First-principles data

With r²SCAN, we obtain for KNaCdTe<sub>2</sub> (space group I-4m2, #119) a net spin moment of 0.00 μ_B/atom.
Calculations on Li<sub>2</sub>CuF<sub>5</sub> (space group C2/c, #15) with r²SCAN yield a net spin moment of 0.00 μ_B/atom.
Calculations on Pt<sub>2</sub>CuZn (space group I4/mmm, #139) with r²SCAN yield a net spin moment of 0.00 μ_B/atom.
Calculations on Zr<sub>4</sub>SiBi<sub>2</sub> (space group I4/mcm, #140) with PBE yield a net spin moment of 0.00 μ_B/atom.
Calculations on Yb<sub>2</sub>CdPb (space group Fm-3m, #225) with r²SCAN yield a net spin moment of 0.00 μ_B/atom.
With r²SCAN, we obtain for Ta2Ni2In (space group P4/mbm) a net spin moment of 0.00 μ_B/atom.
Calculations on CsNbBr<sub>6</sub> (space group C2/c, #15) with r²SCAN+rVV10 yield a net spin moment of 0.00 μ_B/atom.
With r²SCAN+rVV10, we obtain for Tl<sub>2</sub>CN<sub>2</sub> (space group P-3m1, #164) a net spin moment of 0.00 μ_B/atom.
With PBE, we obtain for Cs<sub>2</sub>CrO<sub>3</sub>S (space group C2/m, #12) a net spin moment of 0.00 μ_B/atom.
Calculations on LuScO<sub>3</sub> (space group R3c, #161) with r²SCAN yield a net spin moment of 0.00 μ_B/atom.
With r²SCAN, we obtain for Li<sub>5</sub>TiN<sub>3</sub> (space group Imm2, #44) a net spin moment of 0.00 μ_B/atom.
With PBE, we obtain for Li<sub>2</sub>Fe<sub>5</sub>F<sub>12</sub> (space group C2/m, #12) a net spin moment of 0.63 μ_B/atom.
Calculations on Ag<sub>2</sub>BaZrS<sub>4</sub> (space group I-42m, #121) with r²SCAN+rVV10 yield a net spin moment of 0.00 μ_B/atom.
With r²SCAN+U, we obtain for Cr2O3(SO4)2 (space group P-1) a net spin moment of 0.00 μ_B/atom.
With PBE, we obtain for Rb<sub>3</sub>LuCl<sub>6</sub> (space group R-3, #148) a net spin moment of 0.00 μ_B/atom.
Calculations on LiNiO2 (space group C2/m) with r²SCAN+U yield a net spin moment of 0.25 μ_B/atom.
With r²SCAN, we obtain for Rb2NaPbAs2 (space group Ibam) a net spin moment of 0.00 μ_B/atom.
With vdW-DF-cx, we obtain for Ir<sub>4</sub>SbTe<sub>7</sub> (space group R3, #146) a net spin moment of 0.00 μ_B/atom.
With r²SCAN+rVV10, we obtain for RbPF<sub>6</sub> (space group R-3, #148) a net spin moment of 0.00 μ_B/atom.
With r²SCAN+rVV10, we obtain for CsAgAu<sub>2</sub>Te<sub>2</sub> (space group Cccm, #66) a net spin moment of 0.00 μ_B/atom.
With PBE, we obtain for CsAuI2 (space group I4/mcm) a net spin moment of 0.00 μ_B/atom.
With r²SCAN+rVV10, we obtain for NaCaVO4 (space group Cmcm) a net spin moment of 0.00 μ_B/atom.
Calculations on PbNb2S3 (space group P-6m2) with PBE yield a net spin moment of 0.00 μ_B/atom.
Calculations on HfZrO<sub>4</sub> (space group I4<sub>1</sub>md, #109) with r²SCANh yield a net spin moment of 0.00 μ_B/atom.
Calculations on TlScZrS<sub>6</sub> (space group C2/c, #15) with r²SCAN+rVV10 yield a net spin moment of 0.00 μ_B/atom.
With HSE06, we obtain for Sr<sub>2</sub>LuTa<sub>3</sub>O<sub>11</sub> (space group P6<sub>3</sub>/m, #176) a net spin moment of 0.00 μ_B/atom.
With r²SCAN, we obtain for MoBe3 (space group R-3m) a net spin moment of 0.00 μ_B/atom.
Calculations on CeMgF<sub>6</sub> (space group Fm-3m, #225) with r²SCAN+rVV10 yield a net spin moment of 0.00 μ_B/atom.
Calculations on Ba<sub>2</sub>AuAs (space group Amm2, #38) with r²SCAN yield a net spin moment of 0.00 μ_B/atom.
With HSE06, we obtain for K<sub>2</sub>AlF<sub>5</sub> (space group P4/mmm, #123) a net spin moment of 0.00 μ_B/atom.
Calculations on Cu<sub>2</sub>Te (space group P-3m1, #164) with r²SCAN yield a net spin moment of 0.00 μ_B/atom.
With r²SCAN+rVV10, we obtain for CaHg2F6 (space group P-62m) a net spin moment of 0.00 μ_B/atom.